crystal	symmetry	case	method	result
Si₇C₃Ge₄	P1	Ga_Si center (site 6 of 7), 1 in every 14 substituted	PET-OMat-S (machine-learned potential)	substitution energy -0.1 eV
Fe5Pt4	I4/mmm	-	EAM (force field)	bulk modulus B 191 GPa
SnGe₅	P1	Si_Sn center (site 2 of 2), 1 in every 6 substituted	DFT-HSE06	substitution energy -0.1 eV
CsCaMnCl₆	C2	-	DFT (LDA)	largest single-site spin moment (m_max) 3.712 μB